Crystal	Case	Theory	Remark	Isotropic part of the ⁶⁷Zn hyperfine interaction [MHz]	⁶⁷Zn HFC tensor principal value of least magnitude [MHz]	Principal ⁶⁷Zn hyperfine coupling constant of intermediate magnitude [MHz]	Largest-magnitude principal value of the ⁶⁷Zn hyperfine tensor [MHz]
amorphous InGaZnO4 quenched at 270 K/ps	Zn atom (neighbours O at 1.91, 1.95 and 1.96 Å; H at 1.71 Å; nearest metal Zn at 2.81 Å; 1.71 Å from the defect) at interstitial H (charge 0; as H on metal; nearest metals Zn at 1.7 Å, Zn at 1.9 Å, In at 2.7 Å, Ga at 2.9 Å and Ga at 3.1 Å)	HSE06 on r2SCAN geometries	a learned potential made the glass; the structure isn't a minimum in HSE06; the isotropic part lacks core polarization; this form is never the stable one in HSE06	0.3	-7.6	-13.6	22.1